Calculated properties

r2SCAN+D3(BJ)-ATM+SOC run on (110)-oriented MnP-type zirconium monotelluride surface, 8.3 Å thick film (remark: doubtful: it includes the strain energy of another functional's geometry) finished: γ_surf = 1.3 J/m^2
SG4 run on Ti6CSb (#148) finished: N(E) within ~0.4 eV of EF = 0.853 states/eV per atom
r²SCAN run on MnFe8Pt2Pd (#6), neutral Fe vacancy defect (Vac_{Fe}) (site 1 of 5), 24 atoms per supercell (remark: not the ground state) finished: N(E) within ~0.4 eV of EF = 0.723 states/eV per atom, spin polarisation of the electronic states near the Fermi level = -58.44 %, total magnetic moment per cell = 53.3 Bohr magnetons, maximum local spin moment = 3.538 Bohr magnetons
GGA-PBEsol run on Co3Zn2Ge2, (0001) film, ~13 Å thick, indexed on the ordered crystal's axes, outermost Zn replaced by Hg finished: work function φ = 4.5 eV
GGA-PBEsol run on (101)-oriented Sr2La4Sn3O2 surface (#139), 9.7 Å thick film finished: computed Eg = 0.0 eV
PBEsol+D3(BJ) run on LiMgN (F-43m), neutral N vacancy, 48-atom cell (remark: doubtful: the moment doesn't fit the electron count, so bands are partly filled on this k-mesh) finished: total magnetic moment per cell = 0.776 Bohr magnetons, maximum local spin moment = 0.051 Bohr magnetons
HISS run on TaNb2Ru5 (Pbam), (100) surface, 5.4 Å film finished: N(E) within ~0.2 eV of EF = 0.707 states/eV per atom
Tersoff (force field) run on Si (elemental silicon) (#17), neutral vacancy (Vac_{Si}) (site 5 of 7), vs. pure elements, 72 atoms/cell finished: defect formation energy = 4.2 eV
r²SCAN run on chalcopyrite copper aluminium ditelluride, substitutional Cr on the Cu site (Cr_{Cu}), 1 of 8 replaced finished: lattice parameter along the a axis = 6.075 Å, unit cell dimension c = 12.03 Å, average nearest-neighbor distance at the 4-coordinate dopant site = 2.719 Å, ΔV_atom/V_atom = 1.337 %
HSE run on MoW3Rh8 (Cm) (remark: doubtful: it includes the strain energy of another functional's geometry) finished: alloy formation enthalpy from the Cmcm parent compounds MoRh2 and WRh2 = -0.505 meV atom⁻¹
r²SCAN run on Sc2Ir3Ga (P-3m1), (10-10) surface, 3.8 Å film finished: mean nearest-neighbor separation = 2.529 Å, slab thickness between the outermost nuclei = 4.407 Å, minimum nearest-neighbour distance = 2.442 Å
r²SCAN run on NaCN4H3O (#51), sheet, 1L nanosheet (remark: doubtful) finished: harmonic average of the effective mass of holes over crystal directions = 2.002 m_e
GGA-PBEsol run on wolframite-type indium orthovanadate (#13), substitutional Br on the O site (Br_{O}) (2-fold site), 1 of 16 replaced finished: total magnetic moment per cell = 1 Bohr magnetons, maximum local spin moment = 0.612 Bohr magnetons
BEEF-vdW run on RhGa4Al (I4/mcm), Sn substituting for Al, 1 in 4 finished: N(E) within ~0.4 eV of EF = 0.358 states/eV per atom
r2SCAN+SOC run on Ti5WRu6 (#71) finished: computed Eg = 0.0 eV
r²SCAN run on CrIr5 (#65), substitutional W on the Cr site (W_{Cr}), 1 of 6 replaced finished: N(E) within ~0.4 eV of EF = 0.773 states/eV per atom, spin polarisation of the electronic states near the Fermi level = 20.43 %, total magnetic moment per cell = 6.262 Bohr magnetons, maximum local spin moment = 2.271 Bohr magnetons